DFT results

crystal; space group; method; result
Na2SrI2Br2; C2/m; r2SCAN + spin-orbit coupling; "spin splitting ΔE_VB 0.00 meV; α (VB spin splitting) 0.00 eV Å; conduction band spin-splitting energy 0.00 meV; CB spin-splitting coefficient α 0.00 eV Å"
Tl2InBr3; R-3c; r2SCAN + spin-orbit coupling; "spin splitting ΔE_VB 0.00 meV; α (VB spin splitting) 0.00 eV Å; conduction band spin-splitting energy 0.00 meV; CB spin-splitting coefficient α 0.00 eV Å"
Li2MgHfO4; I-4m2; r2SCAN + spin-orbit coupling; "spin splitting ΔE_VB 1 meV; conduction band spin-splitting energy 0.00 meV"
C2H9N4NaO3S; P-1; r2SCAN + spin-orbit coupling; "spin splitting ΔE_VB 0.00 meV; α (VB spin splitting) 0.00 eV Å; conduction band spin-splitting energy 0.00 meV; CB spin-splitting coefficient α 0.00 eV Å"
Ba4TiSn3Si12O36; P312; r2SCAN + spin-orbit coupling; "spin splitting ΔE_VB 5 meV; conduction band spin-splitting energy 0.00 meV"
Li3RaSb2; C2/m; r2SCAN + spin-orbit coupling; "spin splitting ΔE_VB 0.00 meV; α (VB spin splitting) 0.00 eV Å; conduction band spin-splitting energy 0.00 meV; CB spin-splitting coefficient α 0.00 eV Å"
TlLaSiSe4; P21; r2SCAN + spin-orbit coupling; "spin splitting ΔE_VB 8 meV; α (VB spin splitting) 0.11 eV Å; conduction band spin-splitting energy 8 meV; CB spin-splitting coefficient α 0.07 eV Å"
Na3RuH7; P42/mnm; r2SCAN + spin-orbit coupling; "spin splitting ΔE_VB 0.00 meV; α (VB spin splitting) 0.00 eV Å; conduction band spin-splitting energy 0.00 meV; CB spin-splitting coefficient α 0.00 eV Å"
ordered Sr0.5Ca1.5Sn; Pmc21; r2SCAN + spin-orbit coupling; "spin splitting ΔE_VB 6 meV; α (VB spin splitting) 0.13 eV Å; conduction band spin-splitting energy 0.00 meV"
Sn4OF6; P212121; r2SCAN + spin-orbit coupling; "spin splitting ΔE_VB 8 meV; conduction band spin-splitting energy 0.00 meV"
SrLa2F8; Cm; r2SCAN + spin-orbit coupling; "spin splitting ΔE_VB 5 meV; conduction band spin-splitting energy 3 meV"
C14H14ClNO5; P21; r2SCAN + spin-orbit coupling; "spin splitting ΔE_VB 0.00 meV; conduction band spin-splitting energy 0.00 meV"